When the tungsten–vacancy complex (W_Hf–V_O) in ZrHfO4 in Pc, No. 7 (polar orthorhombic phase, Hf and Zr in alternate (001) planes, charge 0, spin 1, on the O site with 2 Hf and 2 Zr at a mean 2.19 Å, about C1 symmetry, nucleus: Zr with 6 O at 2.07 to 2.21 Å, 3.33 Å from the atom with the most spin) is calculated with PBEsol on HSE06 geometries (remark: not checked against measurements), the ⁹¹Zr quadrupole coupling constant CQ is -44.3 MHz.